Task: estimate the r²SCAN ΔSCF result for Al on Zn's site next to interstitial H in zinc-blende ZnS in F-43m (charge 0, atom: Zn with 4 S at 2.34 to 2.38 Å, 2.3 Å from the defect) (remark: such values missed their lab check, which had only other elements).
Answer: Zn 2p BE shift vs. pristine crystal -0.11 eV, Zn 2p BE shift due to initial-state effects, relative to the perfect lattice -0.18 eV and final-state relaxation contribution to the Zn 2p BE shift from the perfect-lattice value 0.07 eV

Task: estimate the r²SCAN ΔSCF result for a Zn atom (neighbours O at 1.92, 2.00 and 2.05 Å; H at 1.69 Å; nearest metal Zn at 3.03 Å; 1.69 Å from the defect) at an O vacancy holding one H (charge +1; as H on metal; the missing O was bonded to 1 Ga and 3 Zn; nearest metals Zn at 1.8 Å, Zn at 1.8 Å, Zn at 2.2 Å, Ga at 2.7 Å and Zn at 3.3 Å) in amorphous 1:1:2 indium-gallium-zinc oxide (remark: not checked against measurements; a learned potential made the glass; without the cell's charged background, about 0.2 eV higher per unit of positive charge).
Answer: core-electron binding energy shift ΔCEBE of Zn 2p from the Zn mean in the defect-free film 0.23 eV

Task: estimate the r²SCAN ΔSCF result for a Zn atom (with a share of the trapped electrons; neighbours O at 1.97, 2.03 and 2.12 Å; nearest metal Zn at 2.53 Å; 1.76 Å from the defect) at an O vacancy holding one H (charge -1; as H on metal; the missing O was bonded to 1 In, 1 Ga and 2 Zn; nearest metals Zn at 1.6 Å, Zn at 1.8 Å, Ga at 2.2 Å, In at 2.3 Å and Zn at 2.6 Å) in amorphous In-Ga-Zn oxide (In:Ga:Zn = 1:3:6) (remark: not checked against measurements; a learned potential made the glass; it may ionize in a larger cell; metals trap two of the electrons, and in HSE06 such forms are almost never as stable as charge +1; without the cell's charged background, about 0.2 eV higher per unit of positive charge).
Answer: core-electron binding energy shift ΔCEBE of Zn 2p from the Zn mean in the defect-free film -0.29 eV

Q: What does HSE06 ΔSCF on r²SCAN geometries give for F on N's site next to Zn on Ga's site in wurtzite GaN in P63mc (charge +1, atom: Zn with 3 N at 1.94 to 1.95 Å and 1 F at 2.43 Å, part of the defect) (remark: such values missed their lab check, which had only other elements)?
A: The Zn 2p XPS chemical shift vs. Zn on the Ga site (q = -1) is 1.61 eV.